DFT results

r²SCAN predicts that LaIr2Si (space group #141) has a (Vxx − Vyy)/Vzz at the La site of 0.28.
r²SCAN gives Ir-193 Moessbauer spectrometry of Ti2IrPdGa2 (space group #187) a (Vxx − Vyy)/Vzz at the Ir site of 0.00.
r2SCAN+rVV10 gives PdAu2Bi2Sb2 (space group #12) a (Vxx − Vyy)/Vzz at the Sb site of 0.16.
r²SCAN predicts that Li2Ba2Cd (space group #71) has a (Vxx − Vyy)/Vzz at the Cd site of 0.26.
r²SCAN gives Y3IrPt2In2Sn (space group #38) a (Vxx − Vyy)/Vzz at the Sn site of 0.18.
r²SCAN predicts that Y3NiSi3 (space group #44) has a (Vxx − Vyy)/Vzz at the Ni site of 0.17.
r²SCAN gives Mg3Ir3Cu2B (space group #189) a (Vxx − Vyy)/Vzz at the Mg site of 0.30, a Vzz(Ir) of 10.3 ×10²¹ V/m² and a (Vxx − Vyy)/Vzz at the Ir site of 0.68.
r²SCAN gives Pd2Cu5Au5 (space group C2/m) a (Vxx − Vyy)/Vzz at the Pd site of 0.22.
r²SCAN predicts that Hf3IrAl3Si2 (space group #189) has a (Vxx − Vyy)/Vzz at the Hf site of 0.09, a Vzz(Ir) of -2.76 ×10²¹ V/m² and a (Vxx − Vyy)/Vzz at the Ir site of 0.00.
r²SCAN gives Co2Ni5Pt2 (space group #12) a (Vxx − Vyy)/Vzz at the Co site of 0.47, a Vzz(Pt) of 4.42 ×10²¹ V/m² and a (Vxx − Vyy)/Vzz at the Pt site of 0.33.
r²SCAN gives Ag2Au4Sn (space group Cmmm) a (Vxx − Vyy)/Vzz at the Ag site of 0.41.
r²SCAN gives Ba2Pt4Ga3Ge (space group #115) a (Vxx − Vyy)/Vzz at the Ba site of 0.12.
r²SCAN gives MnRh2Pt (space group #123) a (Vxx − Vyy)/Vzz at the Mn site of 0.19.
r²SCAN gives Ca6Au3Zn (space group #11) a (Vxx − Vyy)/Vzz at the Zn site of 0.13.
r2SCAN+rVV10 gives GaSnBiTe (space group R3m) a (Vxx − Vyy)/Vzz at the Ga site of 0.00, a (Vxx − Vyy)/Vzz at the Sn site of 0.00, a (Vxx − Vyy)/Vzz at the Bi site of 0.00 and a (Vxx − Vyy)/Vzz at the Te site of 0.00.
r²SCAN predicts that La3YCo2 (space group #12) has a (Vxx − Vyy)/Vzz at the Y site of 0.25.
r²SCAN gives V2PdPt3 (space group Cmmm) a (Vxx − Vyy)/Vzz at the V site of 0.09.
r²SCAN predicts that La3Ir2CuIn3 (space group #189) has a (Vxx − Vyy)/Vzz at the La site of 0.21, a Vzz(Ir) of 30.6 ×10²¹ V/m² and a (Vxx − Vyy)/Vzz at the Ir site of 0.00.
r2SCAN+rVV10 predicts that RbIn2UBr8 (space group #10) has a (Vxx − Vyy)/Vzz at the Rb site of 0.33.
r²SCAN predicts that LiSr2OsN4 (space group #11) has a (Vxx − Vyy)/Vzz at the Li site of 0.12, a Vzz(Os) of -16.0 ×10²¹ V/m² and a (Vxx − Vyy)/Vzz at the Os site of 0.36.
r²SCAN predicts that TiRhPt3 (space group #12) has a (Vxx − Vyy)/Vzz at the Rh site of 0.35.
r²SCAN gives La3IrPd2Sn3 (space group #189) a (Vxx − Vyy)/Vzz at the La site of 0.14, a Vzz(Ir) of 3.31 ×10²¹ V/m² and a (Vxx − Vyy)/Vzz at the Ir site of 0.00.
r²SCAN predicts that La2Ni4IrGe3 (space group #115) has a (Vxx − Vyy)/Vzz at the La site of 0.38, a Vzz(Ir) of 1.87 ×10²¹ V/m² and a (Vxx − Vyy)/Vzz at the Ir site of 0.00.
r2SCAN+rVV10 gives CaY2P (space group #166) a (Vxx − Vyy)/Vzz at the Ca site of 0.00, a (Vxx − Vyy)/Vzz at the Y site of 0.00 and a (Vxx − Vyy)/Vzz at the P site of 0.00.